Simulation summary

crystal & symmetry & theory & result \\
\hline
Zn$_5$Hg$_2$SeTe$_6$ & Imm2 & PET-MAD-S 1.6+D3(BJ) (machine-learned potential) & formation enthalpy -0.48 eV per atom \\
VPtSi & F-43m & DFT (PBEsol) & bulk modulus K 188 GPa \\